First-principles data

Within DFT (r2SCAN), Sc₂CoCuGa₄ [Amm2] is found to have a shear modulus of 67.0 GPa, an elastic modulus of 168 GPa, a Poisson's ratio of 0.26, a mass per unit volume of 6.58 g/cm^3, a bulk modulus B of 114 GPa and a universal elastic anisotropy (AU) of 0.60. Within r²SCAN+rVV10, USe2Br2 [P-1] is found to have an in-plane electron effective mass of 28 mₑ, an electron DOS effective mass of 14 mₑ, a CB effective density of states at 300 K of 1.4e+21 cm^-3, a gap to the next-higher conduction band in the same spin channel of 0.00 eV, a hole density-of-states effective mass of 24 mₑ and an effective density of states for holes at T = 300 K of 2.9e+21 cm^-3. MgRuO4 [P21/c] was studied in DFT (r2SCAN), where its stiffness coefficient c11 equals 253 GPa, its stiffness coefficient c12 equals 122 GPa, its stiffness coefficient c13 equals 105 GPa, its stiffness coefficient c22 equals 177 GPa, its stiffness coefficient c23 equals 116 GPa and its stiffness coefficient c33 equals 306 GPa. Within r²SCAN+U, Cs₂TlUCl₈ [P2/m] is found to have a U-projected spin moment magnitude from a calculation with spin-orbit coupling of 1.03 μB and a net spin moment μS from a spin-orbit calculation of 0.93 μB per formula unit.